Computed values

Q: What does r2SCAN ΔSCF on r2SCAN+rVV10 geometries give for a surface Si atom (bonded to 3 Si, and to Ga of the adsorbate; 0.1 Å below the adsorbate-free surface's top heavy atom) beside intact adsorbed GaMe3 on clean Si(100)-p(2×2) with buckled dimers (0.85 nm⁻² coverage) (remark: its lab check passed, but had no case like this; at best metastable, as a reacted form is lower)?
A: The Si 2p3/2 binding energy (referenced to the vacuum level of the adsorbate-free surface, calibrated to one measured line) is 103.64 eV, the Si 2p3/2 BE shift from the substrate signal is -0.61 eV, the initial-state component of the Si 2p3/2 binding energy shift with respect to the substrate line is -0.55 eV and the relaxation contribution to the Si 2p3/2 chemical shift with respect to the substrate peak is -0.06 eV.

Q: What does PBEsol ΔSCF on r2SCAN+rVV10 geometries give for a surface Si atom (bonded to 4 O, and to O of the adsorbate; 1.5 Å below the adsorbate-free surface's top heavy atom) beside intact adsorbed EtCOOH on dried amorphous SiO2, with strained, exposed Si and 1.4 free OH per nm² (coverage 0.69 per nm²) (remark: its lab check passed, but had no case like this; one small patch, and a learned potential made the glass; the surface is metastable, as it has a lower form; at best metastable, as a reacted form is lower)?
A: The Si 2p3/2 binding energy (referenced to the vacuum level of the adsorbate-free surface, calibrated to one measured line) is 109.33 eV and the Si 2p3/2 BE shift from the substrate signal is 0.76 eV.

Q: What does PBEsol ΔSCF on r2SCAN+rVV10 geometries give for a surface Si atom (bonded to 4 Ni and Si, and to Si of the adsorbate; 0.1 Å above the adsorbate-free surface's top heavy atom) beside reacted SiH3Cl (split into SiH3 (on Ni and Si) and Cl (on Si)) on NiSi(010) (clean surface, Pnma indexing, b = shortest axis) (0.89 nm⁻² coverage) (remark: its lab check passed, but had no case like this; the thin slab distorts; the surface is metastable, as it has a lower form; other products may be lower)?
A: The Fermi-referenced Si 2p3/2 XPS binding energy calibrated to a single measured peak is 99.43 eV and the Si 2p3/2 BE shift from the substrate signal is -0.33 eV.